First-principles data

1. Hf2Ti3Si4 in P41212, (210) surface: r²SCAN E_surf 2.29 J/m²
2. PuNi3-type YIr3, (0001) surface: r²SCAN r²SCAN adsorption energy E_ads of molecularly adsorbed N2 -1.80 eV
3. Sc4Mg in C2/m, #12: r2SCAN+rVV10 (remark: the magnetic order is undecided) maximum on-site magnetic moment 0.56 Bohr magnetons, spontaneous magnetization 0.00 T, absolute DOS spin polarization at EF 0.00 %, FM stabilisation energy against the most favourable competing order -2 meV per magnetic atom
4. ZrRuAs in P-62m, (11-21) surface: r2SCAN+rVV10 E_surf 1.77 J/m²
5. ReP3 in Pnma, #62: HSE calculated direct band gap 0.55 eV, calculated Eg^SOC 0.39 eV
6. wolframite-type magnesium tungstate: r²SCAN single-particle level of the hole polaron measured from the VBM 1.91 eV, energy gain upon hole self-trapping 0.712 eV
7. DyScSb in P4/nmm, #129, (0 0 1) surface: r²SCAN oxygen adsorption energy calculated with the r²SCAN functional -1.822 eV
8. GeSeS in P21/c, #14: r2SCAN+rVV10 density 3.95 g/cm³, energy relative to the most stable decomposition products 7 meV/atom, E_coh 3.62 eV atom⁻¹; vs lab value: GeSeS (β): density 3.6 g/cm³ (phase obtained by shock compression)
9. cadmium metagermanate ilmenite in R-3, #148, neutral point defect V_Cd, Cd-rich conditions: r²SCAN formation energy 5.59 eV
10. K3BP2 in C2/c, #15, (1 1 -1) surface: r2SCAN+rVV10 E_vac − E_VBM 3.19 eV
11. Cr3GaC2 in P63/mmc: GGA-PBEsol K0 208 GPa
12. Zr2InC MAX phase, (0001) surface, slab: large: RPBE E_ads(F) from RPBE -2.764 eV